DFT results

aqueous cleavage of the Si-C bond of SiF$_{3}$-C$_{6}$H$_{5}$ (a cluster model of a low-k film, as made or after a plasma) by OH⁻, associative pathway, 3 additional explicit waters, etchant concentration 1 mol/L
functional: LC-ωPBE-D3(BJ)/SMD//B3LYP-D4
remark: this method missed its lab check; no saddle was found, so a constrained structure stands in for it
ΔG$_{TS1}$ referenced to the separate reactants (Si–O bond making and H transfer, T = 25 °C): 34.3 kJ mol⁻¹

Ge–Si bond cleavage in Ge(SiH$_{3}$)$_{2}$(OH)-SiH$_{3}$ (SiGe cluster model) by HF$_{2}$⁻ and NH$_{4}$⁺ in aqueous solution, extra explicit H2O: 3, etchant: 1 mol/L, preassociated, pathway: direct, no adduct
functional: ωB97M-V/C-PCM//B3LYP-D4
remark: this method missed its lab check; no saddle was found, so a constrained structure stands in for it; in ωB97M-V/SMD it lies below a neighboring minimum, so is no barrier from that side
Gibbs free energy of the first transition state (Ge-F bond formation and Ge-Si bond cleavage) relative to the separated reactants at 25 °C: 156.5 kJ mol⁻¹

NH$_{3}$-assisted hydrolysis of the Si–H bond in SiF$_{3}$-H in aqueous solution, associative pathway, 3 additional explicit waters, etchant concentration 1 mol/L
functional: LC-ωPBE-D3(BJ)/SMD//B3LYP-D4
remark: this method missed its lab check; no saddle was found, so a constrained structure stands in for it; in ωB97M-V/SMD it lies below a neighboring minimum, so is no barrier from that side
free energy of activation from the separated reactants to the first transition state at 25 °C (Si–O bond formation with 2 hydrogen transfers): 32.9 kJ mol⁻¹

wet-etch step in which aqueous HF$_{2}$⁻ breaks the Ge-O bond of the GeO cluster model Ge(OH)-OGeOH, associative pathway, 3 additional explicit waters, etchant concentration 1 mol/L
functional: ωB97M-V/SMD//B3LYP-D4
remark: this method missed its lab check; no saddle was found, so a constrained structure stands in for it; in ωB97M-V/SMD it lies below a neighboring minimum, so is no barrier from that side
ΔG$_{TS1}$ referenced to the separate reactants (Ge–F bond making and H transfer, T = 25 °C): 26.5 kJ mol⁻¹

Sn-O bond breaking in Sn(CH$_{3}$)(OH)$_{2}$-OSn(OH)$_{2}$CH$_{3}$ by aqueous HF$_{2}$⁻, as a cluster model of a tin-oxo resist, 3 extra explicit H2O, [etchant] = 1 M, incoming ligand coordinates to the metal first
functional: LC-ωPBE-D3(BJ)/SMD//B3LYP-D4
remark: this method missed its lab check; in ωB97M-V/SMD it lies below a neighboring minimum, so is no barrier from that side; includes the metal's uptake of water; the metal may hold too few waters; forms with a further bridge, which can be much lower, were left out
ΔG$_{TS1}$ referenced to the separate reactants (Sn–F bond making and H transfer, T = 25 °C): 5.7 kJ mol⁻¹

rupture of the B–O bond of BF$_{2}$-OSi(OH)$_{3}$ (a molecular model of borosilicate glass) by the H$_{2}$PO$_{4}$⁻ anion in water, associative pathway, 3 additional explicit waters, etchant concentration 1 mol/L
functional: ωB97M-V/C-PCM//B3LYP-D4
remark: this method missed its lab check; no saddle was found, so a constrained structure stands in for it
free energy of the B–O bond-forming transition state TS1 relative to the isolated reactants at 25 °C: 4.4 kJ mol⁻¹
free energy at 25 °C of the transition state TS2 for B–O cleavage with 2-fold H transfer relative to the reactants at infinite separation: 6.9 kJ mol⁻¹

aqueous cleavage of the Si-C bond of SiF3-CH=CH2 (a cluster model of a low-k film, as made or after a plasma) by HF, associative pathway, 3 additional explicit waters, etchant concentration 1 mol/L
functional: PBE0-D3(BJ)/SMD//B3LYP-D4
remark: this method missed its lab check; in ωB97M-V/SMD it lies below a neighboring minimum, so is no barrier from that side
ΔG$_{TS1}$ referenced to the separate reactants (Si–F bond making and H transfer, T = 25 °C): 35.1 kJ mol⁻¹

acid hydrolysis of the Ge–O bond in Ge(OH)$_{3}$-OSiH$_{3}$ (a cluster model of SiGe oxide) with aqueous H$_{3}$O⁺, associative pathway, 2 additional explicit waters, etchant concentration 1 mol/L
functional: LC-ωPBE-D3(BJ)/SMD//B3LYP-D4
remark: this method missed its lab check; in ωB97M-V/SMD it lies below a neighboring minimum, so is no barrier from that side; probably too high, as the hydronium must stay beside the bond
ΔG$_{TS1}$ referenced to the separate reactants (Ge–O bond making and H transfer, T = 25 °C): 38.9 kJ mol⁻¹